We ran ωB97M-V//r2SCAN+rVV10 on MeNH2 adsorbed on Si(100)-(2×1), with one H on each dimer atom (adsorbed without dissociation, 0.85/nm²) (remark: not checked against measurements) and found that its adsorption energy (negative if bound) is -0.34 eV.